Calculated properties

## Ga1 In1 P1 Sb1 in C2/m, No. 12, lattice parameters set to GaInAsSb values
DFT (LDA) results
density of states within about 0.2 eV of the Fermi level: 0.379 states/eV per atom
mean Fermi velocity: 10.15 10⁵ m/s

## Ag3Cu3Sn2 in Pm, +2% uniaxial strain along [001], other dimensions held
DFT-r2SCAN results
density of states within about 0.2 eV of the Fermi level: 0.251 states/eV per atom
energy relative to the unstrained cell: 1.975 meV/atom
uniaxial stress, positive in tension: 2.134 GPa

## Pb1 S1 Se1 Sn1 in P3m1, No. 156, lattice parameters set to ZnPbSSe values
r2SCAN+rVV10 results
density of states within about 0.2 eV of the Fermi level: 0.205 states/eV per atom
mean Fermi velocity: 3.672 10⁵ m/s

## Hg2 S1 Se1 in Amm2, No. 38, lattice parameters set to Pb$_{2}$SSe values
DFT (LDA) results
remark: doubtful
density of states within about 0.2 eV of the Fermi level: 0.309 states/eV per atom